First-principles data

r²SCAN+rVV10 predicts that monoclinic Rb3Pu2ZrSe6 (C2/m, no. 12) has a Se 4p electron count per atom (filled states) of 4.7 and a band center ε_4p − E_F of occupied Se states of -3.52 eV.